Simulation summary

r²SCAN gives BaZrO3 in #221 (cubic perovskite, [111] uniaxial-stress tensile loading, transverse and shear stresses relaxed) (remark: past the first instability in r2SCAN) a true stress σ at a tensile strain of 52.5% of 55.7 GPa, a true stress σ at a tensile strain of 55% of 55.4 GPa and a true stress σ at a tensile strain of 57.5% of 54.5 GPa.
r²SCAN gives NbAl3 in #139 (D022 lattice held at a constant hydrostatic pressure of 4 GPa and strained in tension along [100], other stresses relaxed, stress and strain counted from the state at pressure) a true stress σ at a tensile strain of 1% of 2.38 GPa, a true stress σ at a tensile strain of 2.5% of 5.88 GPa, a true stress σ at a tensile strain of 5% of 11.4 GPa, a true stress σ at a tensile strain of 7.5% of 16.5 GPa, a true stress σ at a tensile strain of 10% of 21.0 GPa and a true stress σ at a tensile strain of 12.5% of 24.6 GPa.
RPBE predicts that an ordered alloy with Zn on 1 of 16 Mo sites in Mo in Im-3m (neutral Mo15Zn cell of symmetry Pm-3m, in tension along [100], other stresses relaxed) has a true stress σ at a tensile strain of 1% of 2.95 GPa, a true stress σ at a tensile strain of 2.5% of 7.05 GPa, a true stress σ at a tensile strain of 5% of 13.0 GPa, a true stress σ at a tensile strain of 7.5% of 17.7 GPa, a true stress σ at a tensile strain of 10% of 20.9 GPa and a true stress σ at a tensile strain of 11.2% of 21.8 GPa.
r²SCAN predicts that BAs in F-43m (in uniaxial strain normal to (100), lateral lattice held) has a true stress σ at a tensile strain of 18% of 40.0 GPa, a true stress σ at a tensile strain of 21% of 44.3 GPa, a true stress σ at a tensile strain of 24% of 47.7 GPa, a true stress σ at a tensile strain of 27% of 49.9 GPa, a true stress σ at a tensile strain of 30% of 51.2 GPa and a true stress σ at a tensile strain of 33% of 51.6 GPa.
RPBE predicts that SrF2 in #225 (CaF2 prototype, tensile axis ∥ [111], all other σij = 0) has a true stress σ at a tensile strain of 1% of 0.59 GPa, a true stress σ at a tensile strain of 2.5% of 1.40 GPa, a true stress σ at a tensile strain of 5% of 2.47 GPa, a true stress σ at a tensile strain of 7.5% of 3.21 GPa, a true stress σ at a tensile strain of 10% of 3.59 GPa and a true stress σ at a tensile strain of 12.5% of 3.72 GPa.
r²SCAN predicts that InN in #186 (WZ, [0001] tension, other σij = 0) has a true stress σ at a tensile strain of 1% of 1.84 GPa, a true stress σ at a tensile strain of 2.5% of 4.66 GPa, a true stress σ at a tensile strain of 5% of 9.62 GPa, a true stress σ at a tensile strain of 7.5% of 14.5 GPa, a true stress σ at a tensile strain of 10% of 18.9 GPa and a true stress σ at a tensile strain of 12.5% of 22.6 GPa.
RPBE predicts that Pd2Si in #189 (Fe2P-type, uniaxial tension along [10-10], other stress components relaxed) has a true stress σ at a tensile strain of 1% of 0.91 GPa and a true stress σ at a tensile strain of 2.5% of 2.24 GPa.
PBEsol gives AlP in #216 (under uniaxial tension along [110], all other stress components relaxed) a true stress σ at a tensile strain of 1% of 1.21 GPa, a true stress σ at a tensile strain of 2.5% of 2.92 GPa, a true stress σ at a tensile strain of 5% of 5.55 GPa, a true stress σ at a tensile strain of 7.5% of 7.89 GPa, a true stress σ at a tensile strain of 10% of 9.94 GPa and a true stress σ at a tensile strain of 12.5% of 11.7 GPa.
RPBE gives an ordered alloy formed by replacing 1 out of every 4 Al atoms with B in AlN in #186 (wurtzite structure, neutral Al3BN4 cell of symmetry Cm, B fills whole (0001) planes, in tension along [0001], other stresses relaxed) (remark: the cell distorts with no load, and only one orientation of that was followed; B has broken a bond, so the cell is no longer wurtzite) a true stress σ at a tensile strain of 1% of 3.92 GPa, a true stress σ at a tensile strain of 2.5% of 9.95 GPa, a true stress σ at a tensile strain of 5% of 19.9 GPa, a true stress σ at a tensile strain of 7.5% of 28.9 GPa, a true stress σ at a tensile strain of 10% of 36.8 GPa and a true stress σ at a tensile strain of 12.5% of 42.7 GPa.
PBEsol gives TiAl in P4/mmm (L10 structure, in uniaxial strain normal to (100), lateral lattice held) a true stress σ at a tensile strain of 1.2% of 2.09 GPa, a true stress σ at a tensile strain of 3% of 5.14 GPa, a true stress σ at a tensile strain of 6% of 9.78 GPa, a true stress σ at a tensile strain of 9% of 13.8 GPa, a true stress σ at a tensile strain of 12% of 17.2 GPa and a true stress σ at a tensile strain of 15% of 19.9 GPa.
RPBE gives TaAl3 in I4/mmm (D022 structure, under a constant hydrostatic pressure of 8 GPa, in tension along [100], other stresses relaxed, stress and strain counted from the hydrostatic state) a true stress σ at a tensile strain of 1% of 2.29 GPa, a true stress σ at a tensile strain of 2.5% of 5.63 GPa, a true stress σ at a tensile strain of 5% of 11.0 GPa, a true stress σ at a tensile strain of 7.5% of 15.8 GPa, a true stress σ at a tensile strain of 10% of 19.6 GPa and a true stress σ at a tensile strain of 12.5% of 22.4 GPa.
r²SCAN predicts that WC in #187 (WC-type, uniaxial tension along [0001], other stress components relaxed) (remark: past the first instability in r2SCAN) has a true stress σ at a tensile strain of 30% of 111.5 GPa, a true stress σ at a tensile strain of 32.5% of 109.9 GPa and a true stress σ at a tensile strain of 35% of 106.9 GPa.